Simulation summary

DFT-HSE06 predicts that Ti at an interstitial site in gallium(III) arsenide (charge +1, spin 3/2, about Td symmetry, nucleus: As with 4 Ga at 2.45 to 2.46 Å, 6.34 Å from the atom with the most spin, mean of 24 alike) (remark: the isotropic part lacks core polarization; in a test radical the isotropic part was over 25% off the all-electron value) has a ⁷⁵As principal hyperfine coupling constant of smallest magnitude of 2.11 MHz, a ⁷⁵As hyperfine principal component A2 (ordered by magnitude) of 2.25 MHz and a principal HFCC A(⁷⁵As), greatest in magnitude of 2.88 MHz.